Calculated properties

Al4AsBi3 in P-4m2
functional: DFT (PBEsol)
density: 5.700 g/cm³
mean distance to the nearest neighbour: 2.656 Å
lattice constant a: 4.373 Å
lattice constant c: 12.34 Å
mean distance from the Bi site to its 4 nearest neighbours: 2.722 Å